Simulation summary

r²SCAN with HSE06 band edges predicts that In_N in wurtzite InN (remark: further charges may be stable) has an E(4+/3+) - E_VBM of 0.60 eV, an E_CBM - E(4+/3+) of 0.07 eV, an E(3+/2+) - E_VBM of 0.63 eV, an E_CBM - E(3+/2+) of 0.04 eV, an E(2+/+) - E_VBM of 0.66 eV and an E_CBM - E(2+/+) of 0.02 eV. r²SCAN gives the (10-11) surface of Zr5C4N (R-3m, no. 166) (top layer a half-occupied layer of C, then Zr, C, Zr, C, Zr and C) an E_vac − E_F of 3.93 eV. r²SCAN gives the (0001) surface of Ca3(PO4)2 (R-3m) (ending in Ca over 3 O, from the bulk band edges) an electron affinity χ of -1.46 eV. CCSD(T) embedded in RPA+ predicts that migration of the boron interstitial in HfO2 (monoclinic, +3 charge state) (remark: this method missed its lab check) has a ΔE_m ([0 0 1] direction) of 0.59 eV. r²SCAN predicts that a substitutionally disordered alloy of AuxPt1−xAl2 (x = 0.238) (Fm-3m, no. 225) has a V/N of 17.4 Å³/atom. r²SCAN gives the (210) surface of ErPtZn (Pnma) (ending in Pt over Er) an E_vac − E_F of 3.78 eV. r²SCAN with HSE06 band edges predicts that N_Al in InAlN2 (Pmc21, no. 26) (atomic chemical potentials pinned by the products of host decomposition) has a formation energy (charge +1, Fermi level at VBM) of 4.88 eV, a formation energy (charge 0, Fermi level at VBM) of 6.36 eV, a formation energy (charge -1, Fermi level at VBM) of 9.02 eV and a formation energy (charge -2, Fermi level at VBM) of 11.23 eV. HSE predicts that the (100) surface of LuAsO4 (I41/amd) (ending in O over LuAsO2, from the bulk band edges) has an IP of 9.21 eV. r²SCAN+rVV10 with HSE06 band edges predicts that Co_Mg in Cu2MgSiTe3S (Cm, no. 8) has a zero-phonon energy for hole capture at a centre of charge -1 of 0.99 eV, a Franck-Condon shift d_FC for capture of a hole by a center of charge -1 of 0.15 eV, an average phonon energy for hole capture in charge state -1 of 27 meV, a lower-bound Huang-Rhys factor for capture of a hole by the defect with charge -1 of 5.3, a classical hole capture barrier (q = -1) of 1.23 eV and a luminescence peak if a centre of charge -1 captures a hole radiatively of 0.85 eV. r²SCAN+rVV10 with HSE06 band edges predicts that Se_Cd in Cd4TeSe3 (Pmm2, no. 25) (Wyckoff site 1a, x = 0, y = 0, z = 0) has a zero-phonon line energy E_ZPL for capture of an electron by the defect with charge +1 of 1.02 eV, a relaxation energy for electron capture in charge state +1 of 0.55 eV, an average phonon energy for electron capture in charge state +1 of 16 meV, a classical barrier for electron capture by multiphonon emission at a center of charge +1 of 0.10 eV, a vertical emission energy for radiative electron capture by the +1 state of 0.46 eV and a PL FWHM (300 K, electron capture, initial charge +1) of 0.40 eV. HSE gives V_Rh in ZnRh2Se4 (Fd-3m, no. 227) an E(-/2-) - E_VBM of 0.93 eV, an E_CBM - E(-/2-) of 0.40 eV, an E(2-/3-) - E_VBM of 1.24 eV and an E_CBM - E(2-/3-) of 0.09 eV. r²SCAN+rVV10 gives the (311) surface of Pb7SnTe8 (Fm-3m, no. 225) (top layer a half-occupied layer of Pb, then a half-occupied layer of Te, PbSn (out of Pb3Sn) and 4 Te, from the bulk band edges) an IP of 4.10 eV. HSE predicts that the (001) surface of Ag2ZnF5 (Cc, no. 9) (top layer F, then Ag, from the bulk band edges) has an electron affinity χ of 7.43 eV. r²SCAN with HSE06 band edges predicts that C_As in CuGeAsS (R3m, no. 160) (at the defect's most favorable μ limit) has a formation energy (E_F = E_g/2) of 2.24 eV. r²SCAN with HSE06 band edges predicts that Ga_Sn in Ga4SnS7 (Pc, no. 7) (remark: further charges may be stable) has a zero-phonon line energy E_ZPL for capture of an electron by the defect with charge 0 of 1.81 eV, a relaxation energy for electron capture in charge state 0 of 1.13 eV, an average phonon energy for electron capture in charge state 0 of 26 meV, a lower-bound estimate of the Huang–Rhys parameter S for electron trapping in charge state 0 of 43.0, a classical barrier for electron capture by multiphonon emission at a center of charge 0 of 0.10 eV and a vertical emission energy for radiative electron capture by the 0 state of 0.68 eV. r²SCAN predicts that F_O in cubic Y2O3 has an E(+/-) - E_VBM of 4.32 eV.